otherwise clean Si(001)-2×1, with its top two layers of Ge, reaction Cl* + H* → HCl(g) (recombinative desorption) at neighbouring atoms of two dimers in one row (Ge-Cl and Ge-H), 2.36 nm² cell | RPBE//r²SCAN+rVV10 (remark: not checked against measurements; a state with two lone dangling bonds may have a lower, spin-polarized form) | reaction energy including product desorption: 1.06 eV | energy change of reaction up to the adsorbed products: 1.07 eV | desorption energy of the gas-phase product: -0.01 eV
amorphous SiO2 with 4.1 OH per nm², reaction O-H* + Hf(MeCp)2Me(OMe) → O-Hf(MeCp)2Me* + MeOH (Hf(MeCp)2Me(OMe) = methoxo(methyl)bis(methylcyclopentadienyl)hafnium) at a full inhibitor layer of acetic acid (bound by AcOH + OH* → C2H3O2* + H2O; 3.4 per nm²), 1.45 nm² cell | r²SCAN+rVV10 (remark: not checked against measurements; a spectator ligand has slipped on or left its metal; one patch of a glass that a learned potential made; the slab has a lower form) | reaction energy to the adsorbed products, relative to the separated reactants: 1.15 eV | ΔEr for non-interacting reactants going to non-interacting products: 1.37 eV
the reaction CHC* → CH* + C* on Cu(111) | r²SCAN+rVV10//rev-vdW-DF2 (remark: not checked against measurements) | reaction energy with each species adsorbed separately: 2.47 eV
the reaction Ru(dmpd)2* + O* → Ru(dmpd)* + CH3C(CH2)CHC(CH2)(CH3)O* on Ru(10-15), dmpd: 2,4-dimethylpentadienyl | r²SCAN+rVV10//rev-vdW-DF2 (remark: this method puts whole depositions too far uphill) | reaction energy with each species adsorbed separately: -0.53 eV
elementary step CH2C(C)CH* + * → CH2CC* + CH* on Al-terminated RuAl(100) | optB88-vdW//rev-vdW-DF2 (remark: not checked against measurements) | reaction energy with each species adsorbed separately: 0.18 eV
otherwise H-covered Si(001) with a (2×1) reconstruction, reaction SiHCl(g) → SiHCl* (addition to dangling bonds; the Si atom bridges the two sites) at the two atoms of one dimer (bare Si and bare Si), 2.36 nm² surface cell | HSE06-D3(BJ)//r²SCAN+rVV10 (remark: not checked against measurements) | reaction energy relative to the separated reactants: -3.37 eV
bare Mo(110), reaction Hacac → C5H7O2* + H* (by C-H scission; Hacac = acetylacetone (enol)), 1.12 nm² cell | optB88-vdW//r²SCAN+rVV10 (remark: not checked against measurements) | energy of the adsorbed products relative to the separated reactants, with surface annealing: -3.00 eV
a-WO3 with 4.1 OH/nm² (W native oxide model), reaction O-H* + HfCl4 → O-HfCl3* + HCl at a full inhibitor layer of (dimethylamino)trimethylsilane (bound by SiMe3(NMe2) + H* → SiC3H9* + C2H7N; 2.7 per nm²), less one molecule per cell,, 1.46 nm² supercell | rev-vdW-DF2//r²SCAN+rVV10 (remark: not checked against measurements; one patch of a glass that a learned potential made) | ΔEr for non-interacting reactants going to non-interacting products: 0.34 eV